Crystal & Space group & Case & Theory & Remark & Result \\
\hline
NO adsorbed on Ir(111) precovered with 1.9 hfac per nm² & - & 1.61 nm² cell, hfac: hexafluoroacetylacetonate & RPBE//rev-vdW-DF2 & the same calculation in rev-vdW-DF2 missed its lab check on clean surfaces & adsorption energy E$_{ads}$ (negative = bound) -1.34 eV \\
sinoite (Si$_{2}$N$_{2}$O) & - & $\mathrm{B_{Si}}$–$\mathrm{O_{N}}$, charge -1, spin 1/2, about C1 symmetry, nucleus: N with 1 B at 1.54 Å and 2 Si at 1.69 to 1.71 Å, 1.54 Å from the atom with the most spin & r²SCAN on HSE06 geometries & this charge is never the stable one & ¹⁴N nuclear quadrupole coupling constant -2.09 MHz; Voronoi atomic spin population ρ 0.061 electrons \\
Zn at the coincidence boundary between Cu (001) and TiN (001) & - & one impurity atom per 0.83 nm², near-coincidence match of 13:9 surface cells, in-plane rotation 33.7°, misfit accommodated by straining TiN 1.5% and 1.5% & GGA-PBEsol & the same calculation in r2SCAN missed its lab check; an idealized interface, with no sites tried inside the TiN & Rice-Wang change in cleavage work per impurity atom (negative when embrittling), impurity left on the TiN side of the cleaved interface 1.71 eV \\
molecular N$_{2}$ trapped interstitially in an amorphous In/Ga/Zn oxide, In:Ga:Zn = 2:1:2 & - & mean over sites beside voids & HSE06 + transition-state theory with r²SCAN prefactors & a learned potential made the glass; not checked against measurements; a lower hop is often missed; one hop doesn't show how mobile it is & log10 of the per-second rate of N$_{2}$ relocation over the lowest barrier, 0 charge state, 100 °C -4.1; log10 of the per-second rate of N$_{2}$ relocation over the lowest barrier, 0 charge state, 250 °C 0.5; log10 of the per-second rate of N$_{2}$ relocation over the lowest barrier, 0 charge state, 400 °C 3.1 \\
wurtzite GaN with 4.17% Zn and 4.17% Ge on the cation sublattice & - & fully relaxed Ga$_{44}$Zn$_{2}$Ge$_{2}$N$_{48}$ supercell, one special quasi-random structure & HSE06 on r²SCAN+rVV10 geometries & this method missed its lab check & calculated bandgap (counting any defect levels) 3.03 eV \\
rutile GeO2 & P42/mnm & Cu on Ge's site, net spin 2 μB at charge -1 and 1 μB at charge -2 & HISS & from an extrapolated curve; such barriers missed their lab check, and real ones can be far lower & height of the crossing point above the initial-state minimum in the configuration coordinate diagram, electron capture at q = -1 0.47 eV \\
N replacing O, with added H, close to the interface of the a-SiO$_{2}$/a-InGaZnO$_{4}$ heterostructure, model no. 2 & - & 1.5 Å into the a-InGaZnO$_{4}$ from interface 1 & r2SCAN meta-GGA & one site in one model; the glass itself may hold the carrier; the passivant doesn't stay bonded at the defect; includes a wider rearrangement of the stack; an unsure charge correction; the same calculation in HSE06 missed its lab check & trap energy E$_{T}$ − E$_{V}$ for the +5/0 transition, with respect to the a-InGaZnO$_{4}$ valence band 0.68 eV \\
monoclinic HfO$_{2}$ & - & $\mathrm{Nb_{Hf}}$–$\mathrm{N_{i}}$, energetically preferred configuration in each charge state & HSE06 hybrid DFT & not checked against measurements & relaxation volume ΔV$_{rel}$ of the 0 charge state 3.3 Å³; strain derivative of the formation energy in charge state 0 under tensile biaxial strain in the (001) plane 77 meV/%; ∂E$_{form}$/∂ε for [100] uniaxial loading with free lateral relaxation, tensile strain positive, charge 0 -13 meV/% \\
H$_{2}$SO$_{4}$-induced splitting of Hf(OH)$_{3}$-OHf(OH)$_{3}$ (HfO$_{2}$ model cluster) at its Hf–O bond under aqueous conditions & - & via initial addition of the incoming ligand to the metal, 1 M etchant as a preformed complex, 3 added explicit waters & PBE0-D3(BJ)/SMD//B3LYP-D4 & this method missed its lab check; includes the metal's uptake of water; the metal may hold too few waters; forms with a further bridge, which can be much lower, were left out & relative Gibbs energy of TS1 (Hf-O formation, 25 °C, separated reactants taken as zero) -109.6 kJ mol⁻¹ \\
bare, unpassivated (100) TiN & - & O atom (in CO; bonded to C) of the adsorbed product of the step CoCp(CO)2 → Co(C5H5)(CO)* + CO*, coverage 0.86 × 10¹⁴ cm⁻² & RPBE ΔSCF on r²SCAN+rVV10 geometries & its lab check passed, but had no case like this; the product may have lower forms & O 1s binding energy (referenced to the Fermi level, calibrated to one measured line) 532.98 eV \\
α-Al2O3 & R-3c & Ga on Al's site next to a vacancy of O, net spin 0 μB at charge 0 and 1 μB at charge -1 & HISS & this method missed its lab check & acceptor ionization energy (0/1-) 7.90 eV; E$_{c}$ − ε(0/1-) 1.55 eV \\
the transition state of the gas-phase silylation Ni(Me-amd)2 + Si2H6 → Ni(Me-amd)(SiH3) + SiH3N(C(CH3)(NCH3))(CH3) & - & singlet path, step 1 of 2; Me-amd: N,N'-dimethylacetamidinate & ωB97X-D3(BJ) & spin-contaminated & Ni-N internuclear distance for the bond broken in going from reactants to products 1.92 Å; MBO(Ni–N) for the bond broken during the reaction 0.98; length of the Si-Si bond cleaved in the reaction 2.48 Å; Mayer bond order of the Si-Si bond cleaved in the reaction 0.66; r_Ni–Si (bond formed during the reaction) 2.37 Å; Mayer bond order (MBO) of the Ni–Si bond created during the reaction 0.46 \\
ferroelectric LiNbO$_{3}$ & - & $\mathrm{Au_{Nb}}$ & r²SCAN with HSE06 band edges & spin-orbit coupling matters here, and is left out; less sure for a partly filled d or f shell; the host's gap is unsure & ε(0/2-) − E$_{v}$ 2.70 eV; E$_{c}$ − ε(0/2-) 2.33 eV \\
rs-MgO (16-f.u. supercell, 8 Mg replaced with Cd) & - & stress-free P1 structure, one SQS configuration, axes of the pseudocubic cell with a ≤ b ≤ c & GGA-PBEsol & the same calculation in r2SCAN+rVV10 missed its lab check; the gap is narrow, which makes responses unsure & relative contribution of the soft mode to the lattice dielectric constant along a 0.21; soft-mode fraction of the ionic dielectric tensor component ε$_{ion}$,bb 0.14; soft-mode share of the c-axis lattice permittivity 0.35 \\
bare tetragonal SrTiO3(001), SrO-ended & - & ordered monolayer of the phosphonic acid C6H7O3P (R-PO(OH)2 → RPO3H* + H*, R = phenyl, H* on a surface anion), 4.95 molecules per nm², 3 per cell & BEEF-vdW on rev-vdW-DF2 geometries & this kind of calculation missed its lab check; such changes were mostly too negative & Φ$_{coated}$ − Φ$_{uncoated}$ (step in E$_{vac}$ at zero band bending) 1.68 eV \\
gas-phase silylation reaction Hf(N(CH$_{3}$)$_{2}$)4 + SiH$_{2}$Cl$_{2}$ → Hf(N(CH$_{3}$)$_{2}$)3(SiHCl$_{2}$) + HN(CH$_{3}$)$_{2}$ & - & - & PBE0-D3(BJ)//ωB97X-D3(BJ) & not checked against measurements; part of the path wasn't followed, so the barrier may be higher & singlet TS enthalpy at 298 K with respect to the isolated reactants (step 1 of 2) 46.6 kJ mol⁻¹ \\
α-cristobalite SiO2(101) with 4.9 single silanols per nm², after adding 4.9 HCl per nm² & - & one impact of a neutral 50 eV Ar atom, incident along the normal, aimed at a point 0.1 Å from the highest Si atom, on a line that passes 1.42 Å from Cl 2.3 Å above the top and 0.07 Å from H 0.8 Å above the top, slab at 0 K, at the moment of the greatest force on the projectile & PBEsol on r²SCAN geometries & not checked against measurements; one trajectory, not a mean & potential energy with respect to the substrate at rest and the projectile at infinite separation 12.16 eV \\
Ga$_{3}$AlP$_{4}$ & P-43m & $\mathrm{Pt_{Ga}}$, atomically ordered alloy & HSE06 hybrid DFT & a charge may not be stable & lowest stable charge state -3 e \\
reaction Ru(EtCp)2* → Ru(cyclo[C(CH2CH3)CCHCHCH])(EtCp)* + H* on Ru(10-15) precovered with 11.8 H per nm² & - & surface cell area 1.69 nm² & harmonic transition-state theory on optB88-vdW//rev-vdW-DF2 & the same calculation in rev-vdW-DF2 missed its lab check on clean surfaces' barriers; an adsorbate's ring lies on the surface, and has nearly left its metal; an adsorbed state may be short-lived; may be too fast, as any rise to the separated fragments isn't counted & log10 k$_{fwd}$ (s⁻¹) at 200 °C 3.3; log10 k$_{fwd}$ (s⁻¹) at 300 °C 5.1; log10 k$_{fwd}$ (s⁻¹) at 400 °C 6.4 \\
the reaction Rh(Me-amd)(CO)2* → Rh(Me-amd)(CO)* + CO* on Rh(111) precovered with 5.7 NH per nm² & - & 1.57 nm² cell, Me-amd: N,N'-dimethylacetamidinate & optB88-vdW//rev-vdW-DF2 & the same calculation in rev-vdW-DF2 missed its lab check on clean surfaces' barriers & activation energy from the adsorbed reactant 0.28 eV; apparent activation barrier, referenced to the gas-phase reactant -2.11 eV; E$_{TS}$(covered) − E$_{TS}$(clean), both relative to the gas phase 1.18 eV \\
the gas-phase protolysis Al(C2H5)(NH2)2 + NH3 → Al(NH2)3 + C2H6 & - & - & PBE0-D3(BJ)//ωB97X-D3(BJ) & - & heat of reaction ΔH at 298 K -87.4 kJ mol⁻¹ \\
layered hexagonal (held flat) GaN with In on 8.33% of the cation sites & - & clamped to the wurtzite phase's (0001) plane at +3% biaxial strain, one quasi-random Ga44In4N48 cell & r2SCAN meta-GGA & not checked against measurements & energy difference from the wurtzite film, E − E$_{film}$(wurtzite) 427.8 meV per formula unit \\
Ni at the bcc Mo Σ13 (510)[001] symmetric tilt boundary & - & solute swapped for a Mo atom 2.2 Å from the plane of the boundary, one per 0.76 nm² of boundary area & r2SCAN meta-GGA & this method missed its lab check & segregation energy ΔE$_{seg}$ from a bulk Mo substitutional site (negative if bound) -0.51 eV \\
bare, unpassivated (110) GaAs & - & N atom (bonded to 2 C and Ta, and to Ga of the surface) of intact adsorbed Ta(NMe2)5, coverage 0.74 × 10¹⁴ cm⁻² & r²SCAN+rVV10 & - & shortest N–C bond length 1.47 Å; largest bond length d(N–C) 1.48 Å; r(N-Ta) 2.38 Å; d(N–Ga_surf) 2.03 Å; z coordinate relative to the highest non-hydrogen atom of the slab without adsorbate 1.7 Å \\
Si adatom on ZrSi$_{2}$(130) (C49 phase, Si-terminated) & - & ideal surface with the energetically preferred termination & GGA-PBEsol & the same calculation in r2SCAN missed its lab check on pure metals' adatoms; a lower path may exist; this ideal face wouldn't be stable in equilibrium & energy barrier to migration parallel to [001] 0.75 eV; migration energy E$_{m}$ for motion across [001] 1.15 eV; migration barrier across [001] relative to the lowest metastable state on the path 1.15 eV \\
w-AlN & - & $\mathrm{Tc_{Al}}$, spin-5/2 defect with charge -1 in a roughly C_3v configuration & DD-PBE0 on HSE06 geometries & - & total net spin on aluminum atoms 0.33 electrons; total net spin on nitrogen atoms 0.90 electrons; total net spin on technetium atoms 3.77 electrons \\
Ti atom dissolved interstitially in amorphous La$_{2}$O$_{3}$ & - & total charge +4, E$_{F}$ halfway between the band edges, sample mean over cells with the metal at each cell's lowest-energy site & HSE06 on r²SCAN geometries & not checked against measurements; a learned potential made the glass; the glass settled further in some cells; this method may prefer other sites & incorporation energy relative to an isolated Ti atom -10.54 eV \\
amorphous multicomponent oxide with In, Ga and Zn cations in a mole ratio of 3:1:2 & - & O atom (bonded to 3 In and 1 Zn; 3.83 Å from the defect) at an O vacancy with one H 2.8 Å away (charge -1; as H on metal; the missing O was bonded to 1 In, 1 Ga and 2 Zn; the metals nearest to the vacant site are Ga at 1.5 Å, In at 1.8 Å, Zn at 2.7 Å, Zn at 2.9 Å and Zn at 3.0 Å) & HSE06 on r²SCAN geometries & such values missed their lab check; a learned potential made the glass; it may ionize in a larger cell; metals trap two of the electrons, and in HSE06 such forms are almost never as stable as charge +1 & ¹⁷O C_Q 4.01 MHz \\
chlorine incorporated in place of oxygen in an amorphous oxide of In, Ga and Zn in the atomic ratio 2:3:1 & - & O site, pre-defect nearest-neighbor distances 1.88 Å (Ga), 2.02 Å (Ga), 2.12 Å (Zn), 2.22 Å (In) & DD-PBE0 & a learned potential made the glass; not checked against measurements; one site in one model; includes a lasting rearrangement of the glass & Fermi level, counted upwards from the conduction band minimum, at which the ion takes two electrons and parts into a neutral O vacancy and a distant ion (charge +1) 0.11 eV \\
4H-SiC(000-1), with one H on each top C atom, after replacing 6.1 H per nm² by Cl & - & reaction H(surface) + 1/2 Cl2(g) → Cl(surface) + 1/2 H2(g), 0.98 nm² cell & RPBE//r²SCAN+rVV10 & r2SCAN+rVV10 missed its lab check on metals; on the hexagonally stacked one of this polytype's two terraces & mean differential reaction energy over the range from zero to this coverage 0.34 eV \\
Ge vacancy near the SiO$_{2}$/Si$_{0.5}$Ge$_{0.5}$(001) interface (Si$_{0.5}$Ge$_{0.5}$ strained to Si) & - & 4.9 angstroms inside the Si$_{0.5}$Ge$_{0.5}$ from interface 1, at a site with 2 Ge and 2 Si bonds & HSE06 hybrid DFT & one site in one model; the defect moves or rebonds away from this site; its rebonding leaves an atom further out short of a bond & integrated spin density in charge state -2 0.00 μ_B; d(Si–Si), shortest across the vacancy in the -2 charge state 2.38 Å \\
Si vacancy with added 2 H near the interface of pseudomorphic Si0.75Ge0.25 on Si(001) & - & 3.4 Å from interface 1 on the Si$_{0.75}$Ge$_{0.25}$ side & HSE06 hybrid DFT & one site in one model & integrated spin density in charge state 0 0.00 μ_B \\